DFT results

1. ScCuAgGa (space group F-43m): r2SCAN Sc 3d orbital occupancy per atom 2.0, mean energy of the filled scandium 3d states measured from the Fermi level -2.19 eV, Cu 3d orbital occupancy per atom 9.7, mean energy of the filled copper 3d states measured from the Fermi level -3.21 eV, Ag 4d orbital occupancy per atom 9.7, mean energy of the filled silver 4d states measured from the Fermi level -5.72 eV
2. AgInGeSe₄ (space group I4̄, #82): r2SCAN+rVV10 B0 32 GPa
3. AuIrTe₄ (gold iridium telluride) (space group P2/m, #10): r2SCAN+rVV10 shortest Ir–Te distance 2.66 Å, shortest Au–Te distance 2.71 Å
4. BiHg₄S₂Cl₅ (space group P2₁, #4): r2SCAN+rVV10 EFG Vzz (Bi) 18.2 ×10²¹ V/m², Bi-site field-gradient asymmetry parameter 0.09, Bi NQCC (absolute value) 186 MHz, highest Bi NQR frequency 31.0 MHz
5. C₆H₄Cl₂N₂NiS (space group Pmma, #51): r2SCAN+rVV10 volumetric mass density 2.28 g/cm³
6. NH₄LuCl₄ (space group C2/c, #15): r2SCAN+rVV10 shortest N–H distance 1.02 Å, shortest H–Cl distance 2.23 Å, shortest Lu–Cl distance 2.48 Å
7. Sc5Mg6Zr (space group Cmmm): r2SCAN average atomic basin volume of scandium from Bader analysis 17.9 Å^3, average atomic basin volume of magnesium from Bader analysis 21.3 Å^3, average atomic basin volume of zirconium from Bader analysis 59.4 Å^3
8. CaPtBi₂ intermetallic (space group P4/nmm, #129): r2SCAN+rVV10 Ca 3d contribution to N(EF) in states per eV per Ca atom 0.26, Pt 5d contribution to N(EF) in states per eV per Pt atom 0.32, Bi 6s contribution to N(EF) in states per eV per Bi atom 0.022, Bi 6p contribution to N(EF) in states per eV per Bi atom 0.45
9. Ca₂Pd₃Sb₂ (calcium palladium antimonide) (space group C2/m, #12): r2SCAN absorption cross section per unit volume of a small sphere in water from 400 to 700 nm 21 μm²/μm³, absorption cross section per unit volume of a small sphere in water from 700 to 1350 nm 7.4 μm²/μm³
10. KLiMoO₄·H₂O (space group Pbca, #61): r2SCAN electron band mass 15.00 m0
11. BiIn₄SnSe₈ (bismuth indium tin selenide) (space group R3m, #160): r2SCAN+rVV10 Sn 5s orbital occupancy per atom 1.8, mean energy of the filled tin 5s states measured from the Fermi level -6.29 eV, Sn 5p orbital occupancy per atom 1.8, Se 4p orbital occupancy per atom 4.5, mean energy of the filled selenium 4p states measured from the Fermi level -3.53 eV
12. Ag₂SbTe₂ (space group P1̄, #2): r2SCAN+rVV10 density of states at the Fermi level 0.009 per eV per atom
13. Rb₃Y₂PuSe₆ (rubidium yttrium plutonium selenide) (space group C2/m, #12): r2SCAN+rVV10 EFG Vzz (Y) 1.41 ×10²¹ V/m², Y-site field-gradient asymmetry parameter 0.02
14. ScHf₂Zr intermetallic (space group Imm2, #44): r2SCAN Im ε_inter at ħω = 0.5 eV 54, Im ε_inter at ħω = 0.75 eV 50, Im ε_inter at ħω = 1 eV 38, Im ε_inter at ħω = 1.25 eV 27, Im ε_inter at ħω = 1.5 eV 23, Im ε_inter at ħω = 2 eV 24
15. RbKNaF₄ (rubidium potassium sodium fluoride) (space group Cmc2₁, #36): r2SCAN a-axis hole mass mh,a 4.2 m0
16. LaNi₂Sn intermetallic (space group Pmma, #51): r2SCAN bare intraband plasma frequency ħω_p 3.58 eV, minimum principal-axis bare plasma energy ħω_p,min 3.10 eV, ħω of the lowest plasmon 12.41 eV, −ε1/ε2 at 633 nm 0.02, solar absorptance at zero transmittance 41 %, visible light transmission (VLT) through a 10 nm film 27 %
17. ErNbO4 (space group C2/c): r2SCAN modulus of elasticity in shear 66.3 GPa, elastic modulus 175 GPa, Poisson coefficient 0.32, volumetric mass density 7.48 g/cm³, bulk modulus of elasticity 159 GPa, universal anisotropy index A^U 0.84
18. BaZn2Ti2O7 (space group Imm2): r2SCAN elastic stiffness constant C44 56.0 GPa, elastic stiffness constant C55 55.7 GPa, elastic stiffness constant C66 88.3 GPa
19. C₁₀H₁₄N₂O₈P₂Zn₂ (space group P2₁/c, #14): r2SCAN+rVV10 in-plane electron effective mass 6.9 m0, density of states effective mass for electrons 11 m0, effective density of states at the conduction band edge at 300 K 9e+20 cm⁻³, energy of the next conduction band above the lowest one 0.00 eV, mh* (DOS) 22 m0, valence-band effective DOS at 300 K 2.5e+21 cm⁻³
20. KHS2O7 (space group P21/c): r2SCAN energy above hull (E_hull) 0.0 meV/atom, cohesive energy Ec 4.15 eV/atom, volumetric mass density 2.38 g/cm³
21. ScCoB (scandium cobalt boride) (space group Pnma, #62): r2SCAN perceptual lightness L* 77, a* 2, b* (CIELAB color) 1, chroma (C*ab) 2
22. CsRbCa₂As₂ (cesium rubidium calcium arsenide) (space group P4mm, #99): r2SCAN+rVV10 As 4p orbital occupancy per atom 4.9, arsenic 4p band centre (filled states only, valence band top at zero) -0.60 eV
23. AgC₂N₃ (space group Pnma, #62): r2SCAN+rVV10 shifted to the HSE06 gap absorption threshold for vertical transitions at α = 1 μm⁻¹ 4.99 eV, computed onset–gap separation (E_onset − E_gap) 0.30 eV, absorption threshold for vertical transitions at α = 10 μm⁻¹ 5.09 eV, absorption coefficient at 589 nm from direct transitions 0.00 per μm, maximum theoretical PV efficiency for a 0.5-micrometer-thick absorber (direct absorption only) 0.0 %
24. InGaAsP (space group R3m, #160): r2SCAN r2SCAN-calculated gap in the absence of spin-orbit effects 0.37 eV
25. ScZrGaAl intermetallic (space group P2/m, #10): r2SCAN mean atomic volume 18.9 A^3/atom
26. YVPt₆ intermetallic (space group P4/mmm, #123): r2SCAN Y 4d contribution to N(EF) in states per eV per Y atom 0.10, V 3d contribution to N(EF) in states per eV per V atom 1.02, Pt 5d contribution to N(EF) in states per eV per Pt atom 0.57
27. SrLa2SnO (space group P4/mmm): r2SCAN+rVV10 Im ε_inter at ħω = 0.5 eV 32, Im ε_inter at ħω = 0.75 eV 27, Im ε_inter at ħω = 1 eV 16, Im ε_inter at ħω = 1.25 eV 11, Im ε_inter at ħω = 1.5 eV 7.6, Im ε_inter at ħω = 2 eV 11
28. YCu3P2 (space group C2/m): r2SCAN Y 4d contribution to N(EF) in states per eV per Y atom 0.21, Cu 3d contribution to N(EF) in states per eV per Cu atom 0.046, P 3p contribution to N(EF) in states per eV per P atom 0.13
29. BaRhPt2In4 (space group R-3m): r2SCAN average Bader charge of Ba 1.24 e, average Bader charge of Rh -0.57 e, average Bader charge of Pt -1.18 e, average Bader charge of In 0.42 e
30. tavorite LiFe(PO₄)(OH): r2SCAN+U computed logarithmic volume derivative of the minimum direct bandgap -0.96 eV, slope of ln(magnetic moment) vs. ln(volume) 0.04, bulk modulus of elasticity 93.6 GPa
31. Tl₃CaCd₂F₉ (thallium calcium cadmium fluoride) (space group P3̄m1, #164): r2SCAN shortest Cd–F distance 2.19 Å, shortest Ca–F distance 2.22 Å, shortest Tl–F distance 3.00 Å
32. Y5CuAu4 (space group P4/mmm): r2SCAN reflectance dip wavelength 410 nm, dip reflectance 30 %